rutile (TiO₂), Au replacing Ti, μ_tot(q = -1) = 0 μB, μ_tot(q = -2) = 1 μB; HISS (remark: depends on the cell's size; the host also self-traps holes; a lower state was found; such barriers missed their lab check, and real ones can be far lower); classical barrier for hole capture at charge state -2 (configuration-coordinate diagram) 0.51 eV; Marcus hole-capture barrier, q = -2 0.51 eV
α-cristobalite SiO2(101) with 4.9 single silanols per nm², band of the umbrella of CH3 bonded to C (mixed with the C-C stretch of CH2 bonded to C and Ru; 4 modes per cell) at the reacting site after the step O-H* + Ru(EtCp)(dmpd) → O-Ru(dmpd)* + EtCpH (dmpd = 2,4-dimethylpentadienyl), 1.6 nm² cell; r2SCAN+rVV10 (remark: not checked against measurements; the product may have lower forms); absolute IR intensity A per cell (E-field perpendicular to the surface) 1.1 km/mol
the aqueous cleavage of the B-O bond of BF2-OSi(OH)3 (a cluster model of borosilicate glass) by HF with H3PO4, 3 further explicit waters, etchant at 1 mol/L, its parts already together, associative path; r2SCAN-D4/SMD//B3LYP-D4 (remark: this method missed its lab check; no saddle was found, so a constrained structure stands in for it); ΔG‡ for B-O bond cleavage via TS3 measured from the separated reactants at 25 °C 35.5 kJ/mol
IrO₂ (space group P4₂/mnm, tetragonal), C at a vacancy trap on the O sublattice; RPBE on rescaled r2SCAN geometries (remark: not checked against measurements); log10 of the vacancy-to-host-atom ratio at which half of the carbon is trapped at 100 °C -57.0; log10 of the vacancy-to-host-atom ratio at which half of the carbon is trapped at 400 °C -31.6; log10 of the vacancy-to-host-atom ratio at which half of the carbon is trapped at 800 °C -19.7
the gas-phase ligand exchange ScBr3 + Al(N(CH3)2)3 → Sc(N(CH3)2)Br2 + Al(N(CH3)2)2Br; collision theory for hard spheres 5 Å across (remark: not checked against measurements; no saddle was found, and the real rate may be far lower; the pair may be trapped as a complex); base-10 logarithm of an upper limit to the limiting high-pressure rate constant k_∞ in cm³ molecule⁻¹ s⁻¹ at 100 °C -9.7; base-10 logarithm of an upper limit to the limiting high-pressure rate constant k_∞ in cm³ molecule⁻¹ s⁻¹ at 200 °C -9.6; base-10 logarithm of an upper limit to the limiting high-pressure rate constant k_∞ in cm³ molecule⁻¹ s⁻¹ at 300 °C -9.6; base-10 logarithm of an upper limit to the limiting high-pressure rate constant k_∞ in cm³ molecule⁻¹ s⁻¹ at 400 °C -9.5
ligand-exchange reaction Ni(CH₂CHCH₂)₂(g) + SiH₃N(CH₃)₂(g) → Ni(CH₂CHCH₂)(N(CH₃)₂)(g) + SiH₃CH₂CHCH₂(g); transition-state theory with Eckart tunneling on PW6B95-D3(BJ)//ωB97X-D3(BJ) (ωB97X-V for some structures) (remark: not checked against measurements; another path may be far faster); log10 k at 100 °C (high-pressure limit, k in cm³ molecule⁻¹ s⁻¹) -33.7; log10 k at 200 °C (high-pressure limit, k in cm³ molecule⁻¹ s⁻¹) -30.1; log10 k at 300 °C (high-pressure limit, k in cm³ molecule⁻¹ s⁻¹) -27.7; log10 k at 400 °C (high-pressure limit, k in cm³ molecule⁻¹ s⁻¹) -25.9
amorphous Ta2O5 with 4.7 OH per nm², Cl atom (in AlCl; bonded to Al) of the adsorbed product of the step O-H* + O-AlMeCl* → (O)2AlCl* + CH4 (earlier: AlMe2Cl monomer binds at O-H and loses Me as CH4), coverage 0.79 per nm²; HSE06 ΔSCF on r2SCAN+rVV10 geometries (remark: not checked against measurements; one small patch, and a learned potential made the glass; the surface is metastable, as it has a lower form; the product may have lower forms); core-level Cl 2p3/2 binding-energy shift relative to Cl bonded to Al in gaseous AlMe2Cl -1.09 eV
4H-SiC (space group P6₃mc, hexagonal), C antisite on the Si site adjacent to O replacing C, 4H polytype, charge +1, spin 1/2, on the hexagonal site of C and the quasi-cubic site of Si, about Cs symmetry, nucleus: C with 4 Si at 1.88 to 1.90 Å, 4.42 Å from the atom with the most spin; r2SCAN on HSE06 geometries (remark: in a test radical the isotropic part was over 25% off the all-electron value); isotropic ¹³C hyperfine coupling constant 18.8 MHz; anisotropic ¹³C HFC A_aniso (A∥ = A_iso + 2A_aniso) 1.76 MHz